DFT results

Task: estimate the r²SCAN result for TaNb12In3 [Pmmm].
Answer: enthalpy of formation -0.07 eV/atom